Computed values

[HSE06-D3(BJ)//r2SCAN+rVV10] H-covered Si(001)-2×1, reaction Ga(CH3)3(g) + H* → Ga(CH3)2* + CH4(g) (exchange with a surface group; the two bonds swap partners) at a surface Si atom, 2.36 nm² cell (remark: not checked against measurements): E_ads before reaction (negative = bound) = -0.54 eV, overall reaction energy ΔE (isolated reactants → isolated products) = -1.07 eV, energy of the adsorbed products relative to the separated reactants, prior to desorption = -1.24 eV, desorption energy E_des of the gaseous product = 0.17 eV